First-principles data

When a PbI2(0001) [4H polytype]/BaTe3(101) junction is calculated with r²SCAN+rVV10 with HSE06 band edges, the Ev(PbI2) - Ev(BaTe3) is -0.887 eV and the Ec(PbI2) - Ec(BaTe3) is -0.0704 eV. We ran r²SCAN+rVV10 on Fm-3m TiN(100) on Pm-3m RbAu(100), fit 3 (remark: this method failed a lab check: work of separation) and found that its work of separation W_sep is 0.579 J/m². When AgInS2(110)/cubic CdS(110) is calculated with r²SCAN+rVV10, the work of separation W_sep is 1.08 J/m², the minimum interfacial distance is 2.50 Å and the interface dipole (ID) is 0.278 eV. When a VNi3(001) contact to BaWO4(001) is calculated with r²SCAN+rVV10 with HSE06 band edges (remark: this method failed a lab check: a barrier's change between two metals on one substrate), the electron injection barrier is 1.25 eV and the hole injection barrier is 4.96 eV. We ran r²SCAN+rVV10 with HSE06 band edges on C2/c SrSiO3(11-1) on Ibam Ba2ZnSb2(010) and found that its Ev(SrSiO3) - Ev(Ba2ZnSb2) is -4.85 eV and its Ec(SrSiO3) - Ec(Ba2ZnSb2) is 0.997 eV. We ran r²SCAN+rVV10 with HSE06 band edges on an Au(110) contact to ThCl4(101) (remark: this method failed a lab check: a barrier's change between two metals on one substrate) and found that its electron injection barrier is 1.77 eV and its hole injection barrier is 3.30 eV. We ran r²SCAN+rVV10 on YH2(111)/Cu(110), coincidence cell 3 and found that its work of separation W_sep is 1.90 J/m², its minimum interfacial distance is 1.70 Å and its interfacial contact potential is -1.56 eV. When CF on ZrSSe is calculated with r²SCAN+rVV10, the adhesion energy is 12.8 meV/Å², the interlayer distance is 3.12 Å and the interfacial dipole shift is -0.0667 eV.